Si2CN4 (space group Aea2), substitutional Mn impurity at the Si site by r2SCAN meta-GGA → distance from the Mn atom to its nearest neighbour, N (charge +1) 1.74 Å, displacement of the Mn atom from the lattice site (charge +1) 0.03 Å, distance from the Mn atom to its nearest neighbour, N (charge 0) 1.84 Å, displacement of the Mn atom from the lattice site (charge 0) 0.16 Å, distance from the Mn atom to its nearest neighbour, N (charge -1) 1.91 Å, displacement of the Mn atom from the lattice site (charge -1) 0.23 Å
ordered In0.125Al0.875N (space group Cm), substitutional Mn impurity at the In site, alloy with ordered site occupancies by r2SCAN meta-GGA → distance from the Mn atom to its nearest neighbour, N (charge -1) 2.05 Å, displacement of the Mn atom from the lattice site (charge -1) 0.02 Å